Task: estimate the DFT (r2SCAN) result for hexagonal La-Fe-In compound La6FeIn2 (space group No. 189).
Answer: net moment 0.00 μB/atom

Task: estimate the DFT (r2SCAN) result for hexagonal magnesium copper germanide Mg3Cu4Ge2 (space group No. 189).
Answer: energy of formation -0.11 eV/atom

Q: What does DFT (r2SCAN) give for cubic scandium gallium oxide Sc3Ga5O12 (space group No. 230)?
A: The electron density of states mass is 0.77 m_e, the effective density of conduction states at 300 K is 1.7e+19 per cm³, the distance to the next conduction band is 0.16 eV, the hole mass is 4.7 m_e, the hole density of states mass is 8.2 m_e and the effective density of valence states at 300 K is 5.9e+20 per cm³.

Task: estimate the DFT (r2SCAN) result for monoclinic Cr-Rh-Pt compound CrRh2Pt8 (space group No. 12).
Answer: net moment 0.05 μB/atom

Q: What does DFT (r2SCAN) give for Sr2MgAg3Ge4 (space group P-4m2)?
A: The absorption of a small sphere in water (400 to 700 nm) is 25 μm²/μm³ and the absorption of a small sphere in water (700 to 1350 nm) is 6.9 μm²/μm³.

Task: estimate the r2SCAN+rVV10 result for orthorhombic sodium lead indium chloride Na2PbInCl5 (space group No. 36).
Answer: energy above hull 93 meV/atom, cohesive energy 3.19 eV/atom, density 3.53 g/cm³ and formation energy with spin-orbit coupling -1.538 eV/atom

Q: What does DFT (r2SCAN) give for orthorhombic rubidium copper mercury fluoride RbCuHgF6 (space group No. 74)?
A: The electron density of states mass is 7.5 m_e, the effective density of conduction states at 300 K is 5.1e+20 per cm³, the distance to the next conduction band of its spin is 0.50 eV, the hole mass is 3.1 m_e, the hole density of states mass is 4.7 m_e and the effective density of valence states at 300 K is 2.5e+20 per cm³.

Task: estimate the hybrid DFT (HSE06) result for triclinic NaTiSi2O6 (space group No. 2).
Answer: sizes of the largest moments within atomic spheres (Ti) 0.69 μB

Q: What does DFT (r2SCAN) give for tetragonal Mg-Ag-Sn compound Mg3Ag2Sn (space group No. 123)?
A: The volume is 19.9 Å³/atom.

Q: What does r2SCAN+rVV10 give for orthorhombic thallium indium iodide TlInI2 (space group No. 38)?
A: The nearest neighbours (In–I) is 3.10 Å and the nearest neighbours (Tl–I) is 3.43 Å.

Task: estimate the r2SCAN+rVV10 result for triclinic C8H10Br2N6Zn (space group No. 2).
Answer: distance to the next valence band 0.01 eV

Q: What does DFT (r2SCAN) give for Zr3Al (space group Pm-3m)?
A: The permittivity at 633 nm (ε1) is 1.8 and the permittivity at 633 nm (ε2) is 20.